When a neutral nitrogen vacancy in trigonal TaNbCN (P3m1, #156) (36-atom simulation cell) is calculated with r2SCAN meta-GGA, the density of electronic states g(E) within roughly 0.4 eV on either side of the Fermi level is 0.464 states/eV per atom. When zirconium replacing titanium in cubic Ba2TiRuO6 (Fm-3m, #225) (1 of 4 replaced) is calculated with DFT (PBEsol), the density of electronic states g(E) within roughly 0.4 eV on either side of the Fermi level is 0.305 states/eV per atom, the spin polarization near the Fermi level is -46.30 %, the total magnetization of the cell is 7.998 Bohr magnetons and the largest local spin magnetic moment μ_spin is 1.029 Bohr magnetons.